Simulation summary

| crystal | symmetry | functional | remark | lowest optical phonon at the zone centre (negative if imaginary) [cm⁻¹] |
|---|---|---|---|---|
| HgCa2Si | Fm-3m, cubic | DFT-HSE06 | - | 80.75 |
| Ta2LuLaO8 | C2, monoclinic | DFT-HSE06 | - | 96.18 |
| ZnBaAsF | P4/nmm, tetragonal | DFT (LDA) | doubtful: the k-mesh, or the interpolation on it, may be too coarse | -31.23 |
| Co2MnLu2 | Immm, orthorhombic | MACE-MPA-0 (machine-learned potential) | - | 91.56 |